First-principles data

compound  symmetry  functional  result
MgHf2Al3  P63/mmc  r²SCAN  second-order elastic constant C11 223 GPa; second-order elastic constant C12 41.5 GPa; second-order elastic constant C13 65.6 GPa; second-order elastic constant C33 212 GPa; second-order elastic constant C44 76.8 GPa
triclinic lithium perrhenate (LiReO4)  P-1, No. 2  r²SCAN  second-order elastic constant C44 13.8 GPa; second-order elastic constant C55 16.0 GPa; second-order elastic constant C66 21.5 GPa; second-order elastic constant C14 2.8 GPa; second-order elastic constant C15 -2.4 GPa; second-order elastic constant C16 5.0 GPa
orthorhombic YPdAl  -  r²SCAN  second-order elastic constant C44 60.9 GPa; second-order elastic constant C55 18.4 GPa; second-order elastic constant C66 28.5 GPa
cubic YMgIr4  F-43m, No. 216  r²SCAN  second-order elastic constant C11 248 GPa; second-order elastic constant C12 193 GPa; second-order elastic constant C44 92.1 GPa
monoclinic Ag5SF2  Cm, No. 8  r²SCAN  second-order elastic constant C46 -0.5 GPa
orthorhombic BaLu2Se4  Pnma, No. 62  r2SCAN+rVV10  second-order elastic constant C44 40.3 GPa; second-order elastic constant C55 28.7 GPa; second-order elastic constant C66 34.0 GPa
monoclinic thulium niobate (TmNbO4)  C2/c, No. 15  r²SCAN  second-order elastic constant C46 -1.7 GPa
Heusler GdAu2In  -  r²SCAN  second-order elastic constant C11 118 GPa; second-order elastic constant C12 86.8 GPa; second-order elastic constant C44 28.4 GPa
triclinic CaBi2B4O10  P-1, No. 2  r²SCAN  second-order elastic constant C11 152 GPa; second-order elastic constant C12 36.1 GPa; second-order elastic constant C13 47.6 GPa; second-order elastic constant C22 82.4 GPa; second-order elastic constant C23 39.0 GPa; second-order elastic constant C33 143 GPa
tetragonal Y3PN5  I4/mcm, No. 140  r²SCAN  second-order elastic constant C11 237 GPa; second-order elastic constant C12 125 GPa; second-order elastic constant C13 117 GPa; second-order elastic constant C33 323 GPa; second-order elastic constant C44 99.0 GPa; second-order elastic constant C66 72.7 GPa
monoclinic TlCr5Se8  C2/m, No. 12  r²SCAN  second-order elastic constant C44 30.5 GPa; second-order elastic constant C55 26.3 GPa; second-order elastic constant C66 32.4 GPa; second-order elastic constant C15 6.2 GPa; second-order elastic constant C25 5.7 GPa; second-order elastic constant C35 11.7 GPa
monoclinic ZnSnSi2O6  C2/c, No. 15  r²SCAN  second-order elastic constant C11 163 GPa; second-order elastic constant C12 68.2 GPa; second-order elastic constant C13 70.4 GPa; second-order elastic constant C22 72.6 GPa; second-order elastic constant C23 41.4 GPa; second-order elastic constant C33 239 GPa
monoclinic Y4CI5  C2/m, No. 12  r2SCAN+rVV10  second-order elastic constant C46 -1.0 GPa
orthorhombic Y4Ni3Ag  Pmm2, No. 25  r²SCAN  second-order elastic constant C11 95.4 GPa; second-order elastic constant C12 68.7 GPa; second-order elastic constant C13 57.4 GPa; second-order elastic constant C22 105 GPa; second-order elastic constant C23 75.5 GPa; second-order elastic constant C33 104 GPa
rhombohedral Ba2SrV2O8  R-3m, No. 166  r²SCAN  second-order elastic constant C11 114 GPa; second-order elastic constant C12 54.0 GPa; second-order elastic constant C13 59.8 GPa; second-order elastic constant C33 175 GPa; second-order elastic constant C44 33.1 GPa; second-order elastic constant C14 -2.6 GPa
monoclinic Hf4FeCoP2  Pm, No. 6  r²SCAN  second-order elastic constant C46 11.6 GPa
monoclinic Nb2Si2O8(SO4)  Cc, No. 9  r²SCAN  second-order elastic constant C11 190 GPa; second-order elastic constant C12 89.3 GPa; second-order elastic constant C13 60.9 GPa; second-order elastic constant C22 184 GPa; second-order elastic constant C23 58.4 GPa; second-order elastic constant C33 57.9 GPa
Zr2Ni2InBi  I-42d  r²SCAN  second-order elastic constant C11 235 GPa; second-order elastic constant C12 66.0 GPa; second-order elastic constant C13 65.3 GPa; second-order elastic constant C33 228 GPa; second-order elastic constant C44 63.0 GPa; second-order elastic constant C66 63.3 GPa
tetragonal Mg4MnTe5  I-4, No. 82  r2SCAN+rVV10  second-order elastic constant C11 53.5 GPa; second-order elastic constant C12 30.6 GPa; second-order elastic constant C13 34.4 GPa; second-order elastic constant C33 49.7 GPa; second-order elastic constant C44 18.2 GPa; second-order elastic constant C66 14.4 GPa
tetragonal Mg4Ag3Al  P4/mmm, No. 123  r²SCAN  second-order elastic constant C11 76.9 GPa; second-order elastic constant C12 62.7 GPa; second-order elastic constant C13 61.2 GPa; second-order elastic constant C33 73.6 GPa; second-order elastic constant C44 58.3 GPa; second-order elastic constant C66 50.0 GPa
monoclinic C11H15NO2  P2_1, No. 4  r2SCAN+rVV10  second-order elastic constant C46 2.3 GPa
tetragonal NaAlSe2  I4/mcm, No. 140  r²SCAN  second-order elastic constant C11 36.0 GPa; second-order elastic constant C12 33.5 GPa; second-order elastic constant C13 11.1 GPa; second-order elastic constant C33 117 GPa; second-order elastic constant C44 16.1 GPa; second-order elastic constant C66 18.2 GPa
triclinic Ba2Zn7F18  P-1, No. 2  r²SCAN  second-order elastic constant C24 -3.8 GPa; second-order elastic constant C25 -0.3 GPa; second-order elastic constant C26 -4.7 GPa; second-order elastic constant C34 3.6 GPa; second-order elastic constant C35 -4.3 GPa; second-order elastic constant C36 1.6 GPa
tetragonal LaGa2Bi  P4/mmm, No. 123  r2SCAN+rVV10  second-order elastic constant C11 102 GPa; second-order elastic constant C12 47.3 GPa; second-order elastic constant C13 36.1 GPa; second-order elastic constant C33 98.6 GPa; second-order elastic constant C44 43.9 GPa; second-order elastic constant C66 40.6 GPa